Calculated properties

## Cu$_{3}$Al$_{4}$Si$_{4}$ (space group #72)
DFT-r2SCAN results
cell volume per atom: 15.2 Å³/atom

## ZrMgSc₂B₄N₂ (space group R-3m)
DFT-r2SCAN results
ΔE$_{f}$: -1.19 eV/atom

## Hf$_{5}$O$_{2}$N$_{5}$ (space group #12)
anisotropic Eliashberg theory in r²SCAN results
anisotropic Migdal–Eliashberg critical temperature T$_{c}$ calculated with r²SCAN: 0.3 K

## LiNi$_{2}$O$_{4}$ (space group #212)
Meep, on r²SCAN+U with the gap of HSE06 results
wire grid polarizer contrast ratio at 365 nm: 12.4 dB
WGP transmission T (λ = 365 nm): 78 %

## Sc$_{3}$FeCo$_{8}$Al$_{4}$ (space group #139)
DFT-PBEsol results
shear modulus of elasticity: 89 GPa
E-modulus: 228 GPa

## nickel sesquioxide (space group #12)
r²SCAN+U results
cell volume per atom: 10.1 Å³/atom

## Ru$_{3}$IrHgSb$_{9}$Te$_{3}$ (space group #146)
DFT-r2SCAN results
theoretical minimum vertical gap between the valence and conduction bands: 0.46 eV

## Ag2CuO4 (space group Pc)
r²SCAN+U results
shear modulus of elasticity: 39 GPa
E-modulus: 102 GPa

## Au3TaTe4 (space group P-43m), temperature: 900, bands: hse06, carriers: electrons, doping: 19
AMSET without the carriers' screening of phonons (r²SCAN's bands fitted to HSE06's, with spin-orbit coupling) results
AMSET electron drift mobility at T = 900 K: 4 cm²/Vs
AMSET electron mobility along the second-best axis at 900 K: 4 cm²/Vs
relative contribution of polar optical phonons to electron scattering in the pure crystal at 900 K: 86 %
electron POP scattering rate at 900 K (undoped crystal): 120.0 per ps
electron mobility at n = 10¹⁹ cm⁻³ and 900 K (AMSET): 3 cm²/Vs
electrical conductivity at an electron concentration of 10¹⁹ cm⁻³ and 900 K (AMSET): 4 S/cm

## SrCu$_{2}$O$_{3}$ (space group #65)
r²SCAN+U results
remark: without scattering by spins
a-axis lattice thermal conductivity κ$_{lat}$ at 300 K (r2SCAN+U, phonon BTE): 12.71 W/mK
r2SCAN+U phonon thermal conductivity in the b direction at 300 K from the Boltzmann transport equation: 8.59 W/mK
lattice thermal conductivity along the c axis at 300 K (BTE, r2SCAN+U): 4.62 W/mK
largest principal value of the r2SCAN+U BTE lattice thermal conductivity tensor at 300 K: 12.71 W/mK
r2SCAN+U BTE mean phonon thermal conductivity at 300 K neglecting phonon-isotope scattering: 8.70 W/mK

## Rb$_{2}$Ce$_{2}$S$_{5}$ (space group #64)
r²SCAN+rVV10 results
incompressibility: 46 GPa

## selenium dioxide (space group #4)
r²SCAN+rVV10 results
ΔE$_{f}$: -0.70 eV/atom
measured: SeO2 (P42/mbc): formation enthalpy = -225.4 kJ/mol (298 K)